DFT results

[HSE06] InGa2AlAs4 (space group P-4m2), Ti substituting for In, 1 in 4: calculated gap between the highest occupied and lowest unoccupied levels = 1.392 eV, M_tot per cell = 1 μB, max. atomic spin moment ms = 0.820 μB
[PBE+D3(BJ)] SnSi4C5 (space group R3m), B substituting for C (site 1 of 5), 20% B: calculated gap between the highest occupied and lowest unoccupied levels = 0.000 eV
[LDA] trigonal ordered W0.5Mo0.5S1.5Te0.5 (space group P3m1), Se-for-S substitution (Se_S) (site 5 of 6), 1 out of 18: calculated gap between the highest occupied and lowest unoccupied levels = 0.000 eV
[r2SCAN] marcasite-type RuSb2, Sn-for-Sb substitution (Sn_Sb), doped with 25% tin: calculated gap between the highest occupied and lowest unoccupied levels = 0.000 eV
[PBEsol] tetragonal HfSiS (space group P4/nmm), Zr-for-Hf substitution (Zr_Hf), 1-in-8 doping, with -1% equibiaxial strain parallel to (001): calculated gap between the highest occupied and lowest unoccupied levels = 0.000 eV
[LDA] Ga2AlAs2Sb (space group P3m1), Te substituting for As (next to 3 Al and 1 Ga), 1 in 8: calculated gap between the highest occupied and lowest unoccupied levels = 0.000 eV
[LDA] triclinic Ga5AlAs4Sb2 (space group P1), Ge-for-Ga substitution (Ge_Ga) (site 3 of 5), 1 out of 10: calculated gap between the highest occupied and lowest unoccupied levels = 0.000 eV
[r2SCAN+D3(BJ)-ATM] trigonal SnPtS2Se2 (space group P3m1), neutral antisite Sn on the Se sublattice (Sn_Se) (next to 3 Pt), supercell size: 24 atoms: calculated gap between the highest occupied and lowest unoccupied levels = 0.000 eV
[PBE+D3(BJ)] tetragonal barium strontium bismuth chloride (BaSrBiCl) (space group P4/mmm), neutral Bi vacancy (V_Bi), supercell size: 32 atoms: calculated gap between the highest occupied and lowest unoccupied levels = 0.000 eV
[PBEsol] orthorhombic ordered Mg0.25Zn0.75O (space group Pmm2), N-for-O substitution (N_O) (next to 2 Mg and 2 Zn), doped with 6.25% nitrogen: calculated gap between the highest occupied and lowest unoccupied levels = 0.039 eV
[GFN1-xTB (tight binding)] trigonal ordered WS0.5Se1.5 (space group P3m1), neutral Se vacancy (V_Se) (site 2 of 3), supercell size: 24 atoms: calculated gap between the highest occupied and lowest unoccupied levels = 0.148 eV
[r2SCAN] Sn2S3Se (space group Ima2), Sb substituting for Se, 1 in 4: calculated gap between the highest occupied and lowest unoccupied levels = 0.000 eV
[LDA] PbSnSSe (space group R3m), Li substituting for Sn, 14.3% Li: calculated gap between the highest occupied and lowest unoccupied levels = 0.000 eV
[r2SCAN0] orthorhombic lithium palladium oxide (Li2PdO2) (space group Immm), N-for-O substitution (N_O), doped with 6.25% nitrogen: calculated gap between the highest occupied and lowest unoccupied levels = 3.273 eV, M_tot per cell = 1 μB, max. atomic spin moment ms = 0.552 μB
[optB86b-vdW] hexagonal potassium molybdenum selenide (KMo3Se3) (space group P63/m), Cl-for-Se substitution (Cl_Se), 1 out of 12: calculated gap between the highest occupied and lowest unoccupied levels = 0.000 eV
[PBEsol] InGa2Al2As5 (space group R3m), Sn substituting for Ga (site 1 of 2), 25% Sn: calculated gap between the highest occupied and lowest unoccupied levels = 0.000 eV
[HSE06@PBE] Bi3SbTe6, neutral Sb-on-Bi antisite (site 3 of 3) in a sheet, 20-atom cell: calculated gap between the highest occupied and lowest unoccupied levels = 1.154 eV
[PBEsol] monoclinic ordered In0.5Al0.5P0.5Sb0.5 (space group Cm), Hg-for-In substitution (Hg_In), doped with 25% mercury, biaxially strained by +2.25% in the ordered crystal's own (11-20) plane: calculated gap between the highest occupied and lowest unoccupied levels = 0.000 eV
[WC] rhombohedral lithium mercury phosphide (LiHgP) (space group R3m), Se-for-P substitution (Se_P), 12.5% Se-doped, under +3% (111) epitaxial strain: calculated gap between the highest occupied and lowest unoccupied levels = 0.000 eV
[HSE06] In2GaAs3 (space group Cm), neutral In vacancy, 30-atom cell (remark: doubtful: the step to a band edge, which was taken from another method's bands, may not hold here): calculated gap between the highest occupied and lowest unoccupied levels = 0.000 eV
[LDA (VWN)] rhombohedral GeS (space group R3m), -3% biaxial strain in the (0001) plane: calculated gap between the highest occupied and lowest unoccupied levels = 0.000 eV
[PBE] tetragonal PbSi4C5 (space group I-4), neutral native Si interstitial (Si_i), supercell size: 30 atoms (remark: doubtful): calculated gap between the highest occupied and lowest unoccupied levels = 0.128 eV
[LDA] CdHgSTe (space group P3m1), V substituting for Cd, under +0.8% of biaxial strain in the (0001) plane (on the ordered crystal's own axes), 11.1% V (remark: doubtful: the moment doesn't fit the electron count, so bands are partly filled on this k-mesh): calculated gap between the highest occupied and lowest unoccupied levels = 0.000 eV
[PBEsol+D3] monoclinic ordered Sb2Se1.5Te1.5 (space group C2/m): calculated gap between the highest occupied and lowest unoccupied levels = 0.125 eV